{"formula": "Si(100)-(2×1):H,OH (one of each per dimer, OH at the same end of every dimer in a row)", "case": "band of the O-H stretch of OH bonded to Si (one mode per cell) at the reacting site after the step O-H* + MoO2Cl2 → O-MoO2Cl* + HCl, 1.2 nm² surface cell", "xc": "r²SCAN+rVV10", "remark": "not checked against measurements; this method's intensities are noisy on Si and Ge, and weak ones by twofold or more; the product may have lower forms", "integrated IR absorption intensity per cell, polarised along the surface normal [km/mol]": 23}
{"formula": "amorphous SiO₂ surface model (OH coverage = 4.1 nm⁻²)", "case": "band of the antisymmetric Si-O stretch of O bonded to two Si (one mode per cell) at the reacting site before the step O-SiHCl2* + H2O → O-SiHCl(OH)* + HCl (earlier: SiHCl3 binds at O-H and loses Cl as HCl), 1.5 nm² surface cell", "xc": "r²SCAN+rVV10", "remark": "not checked against measurements; one small patch, and a learned potential made the glass", "integrated IR absorption intensity per cell, polarised along the surface normal [km/mol]": 260}
{"formula": "β-Si₃N₄(0001) with 6.0 NH₂/nm² and 6.0 NH/nm²", "case": "band of the C-H stretch of CH3 bonded to N (the highest in wavenumber of 4 such; one mode per cell) at the reacting site after the step N-H* + Hf(NEtMe)4 → N-Hf(NEtMe)3* + HNEtMe, 1.5 nm² surface cell", "xc": "PBEsol", "remark": "not checked against measurements; the product may have lower forms; rough, from few k-points", "in-plane infrared intensity I_x + I_y per cell [km/mol]": 3.3}
{"formula": "hydroxylated (1̄11) face of monoclinic-phase HfO₂ with singly coordinated OH at 2.3 nm⁻² and bridging OH at 2.3 nm⁻²", "case": "band of the antisymmetric Hf-O stretch of O bonded to four Hf (mixed with the skeletal bend at Hf bonded to two Cl and three O; skeletal bend at Hf bonded to six O; one mode per cell) at the reacting site before the step (O)2HfCl2* + H2O → (O)2HfCl(OH)* + HCl (earlier: HfCl4 binds at O-H and loses Cl as HCl, then the grafted group loses Cl as HCl to another O-H), 1.3 nm² surface cell", "xc": "PBEsol", "remark": "not checked against measurements; less sure, as it couples to atoms that were held", "integrated IR absorption intensity per cell, polarised along the surface normal [km/mol]": 1.0}